DFT results

[DFT (r2SCAN)] Pt2In3 (P-3m1), (10-10) surface, ending in half a plane of In over PtIn: direction-averaged surface stress (tensile positive) = 1.3 N/m
[DFT (r2SCAN)] YRh4B4 (P42/nmc), (100) surface, ending in half a plane of Rh over B: direction-averaged surface stress (tensile positive) = 1.3 N/m
[DFT (r2SCAN)] tetragonal Mg3Pd4In intermetallic (No. 139), (114)-oriented surface, top layer Mg3Pd4In, then Mg3Pd4In: direction-averaged surface stress (tensile positive) = 1.7 N/m
[DFT (r2SCAN)] Ca4InGe4 (C2/c), (100) surface, ending in half a plane of In over Ca: direction-averaged surface stress (tensile positive) = 0.8 N/m
[DFT (r2SCAN)] hexagonal lanthanum copper silicide (LaCuSi) (No. 194), (10-12)-oriented surface, top layer CuSi, then 2 La: direction-averaged surface stress (tensile positive) = 0.7 N/m
[DFT (r2SCAN)] rorisite (CaClF) (P4/nmm), (001) surface, ending in Cl over Ca: direction-averaged surface stress (tensile positive) = 1.3 N/m
[r2SCAN+rVV10] orthorhombic Hg4Te3Se (010) (No. 31), top layer Hg, then HgTeSe: direction-averaged surface stress (tensile positive) = 0.2 N/m
[r2SCAN+rVV10] BaCaAg2Sb2 (P-3m1), (10-10) surface, ending in half a plane of BaCa over AgSb: direction-averaged surface stress (tensile positive) = 0.0 N/m
[DFT (r2SCAN)] orthorhombic nickel antimonide (Ni3Sb) (No. 59), (010)-oriented surface, top layer half a layer of Ni, then NiSb: direction-averaged surface stress (tensile positive) = 2.0 N/m
[r2SCAN+U] monoclinic Ti4CO5 (001) (No. 12), top layer half a layer of O, then O and Ti: direction-averaged surface stress (tensile positive) = -0.9 N/m
[DFT (r2SCAN)] orthorhombic SrNbO3 (100), top layer O, then SrNbO: direction-averaged surface stress (tensile positive) = 0.9 N/m
[r2SCAN+rVV10] trigonal BiGeTe3 (10-12) (No. 162), top layer Te, then BiGe, Te, Te and Te: direction-averaged surface stress (tensile positive) = 0.3 N/m
[r2SCAN+rVV10] orthorhombic NaAlI4 (sodium aluminum iodide) (No. 62), (011)-oriented surface, top layer I, then I and I: direction-averaged surface stress (tensile positive) = 0.0 N/m
[DFT (r2SCAN)] orthorhombic SrMg2Ir intermetallic (No. 63), (001)-oriented surface, top layer Mg, then SrIr: direction-averaged surface stress (tensile positive) = 1.1 N/m
[DFT (r2SCAN)] tetragonal NiPd2Zn3 intermetallic (No. 123), (001)-oriented surface, top layer half a layer of Zn, then Pd, Zn and Ni: direction-averaged surface stress (tensile positive) = 0.5 N/m
[r2SCAN+rVV10] CsP7 (Pbcm), (100) surface, ending in P over 2 P: direction-averaged surface stress (tensile positive) = 0.0 N/m